First-principles data

According to rev-vdW-DF2//r2SCAN+rVV10, the etch step (*Ge)GeH2Cl + HF(g) + H2O(g) → *GeH + GeH2ClF(g) + H2O(g) (HF breaking the last Ge-Ge back bond, with H2O as the proton's relay) on H-terminated Ge(111) (one H per surface Ge atom) (A<sub>cell</sub> = 1.25 nm²) (remark: not checked against measurements) has a coadsorption energy E<sub>coads</sub> of both reactant molecules (negative = bound) of -0.78 eV, an E(separated products) − E(separated reactants) of 0.15 eV, a ΔE (separated reactants → adsorbed products) of -0.34 eV and an energy cost of releasing both volatile products from the surface into the gas phase of 0.49 eV.

At the collision theory for hard spheres 5 Å across level, the gas-phase ligand exchange Sc(N(CH3)2)3 + BH3 → ScH(N(CH3)2)2 + BH2N(CH3)2 (remark: not checked against measurements; no saddle was found, and the real rate may be far lower; the pair may be trapped as a complex) shows a log10 k<sub>∞</sub> at 100 °C (upper limit, k<sub>∞</sub> in cm³ molecule⁻¹ s⁻¹) of -9.2, a log10 k<sub>∞</sub> at 200 °C (upper limit, k<sub>∞</sub> in cm³ molecule⁻¹ s⁻¹) of -9.2, a log10 k<sub>∞</sub> at 300 °C (upper limit, k<sub>∞</sub> in cm³ molecule⁻¹ s⁻¹) of -9.1 and a log10 k<sub>∞</sub> at 400 °C (upper limit, k<sub>∞</sub> in cm³ molecule⁻¹ s⁻¹) of -9.1.

According to DD-RSH-CAM, Pt on Ga's site in Ga7AlAs8 (space group F-43m) (an ordered alloy, on the 4a site with 4 As neighbours at a mean 2.46 Å) has a d<sub>min</sub>(Pt–As), q = -2 of 2.41 Å and a Pt displacement from the ideal lattice site, charge state -2 of 0.11 Å.

At the RPBE on r2SCAN geometries level, the recoil ejection of H from the surface of Si(111), with one H on each top Si atom, then modified (added HF: 0.9 per nm²) (kick along the outward normal to the H atom, which has 1 H-Si bond to the surface and lies 0.69 Å below the highest atom, 1.15 nm² cell at 0 K) (remark: the same calculation in r2SCAN missed its lab check on differences between elements' cohesive energies) shows an energy cost of removing a neutral hydrogen atom with all atomic positions fixed of 3.31 eV.